DFT results

- DyGa6 (space group P4/nbm): r²SCAN mean Bader charge (Dy) 1.49 e, mean Bader charge (Ga) -0.25 e
- AgScI4 (space group P2/m): r2SCAN+rVV10 mean Bader charge (Ag) 0.39 e, mean Bader charge (Sc) 1.81 e, mean Bader charge (I) -0.55 e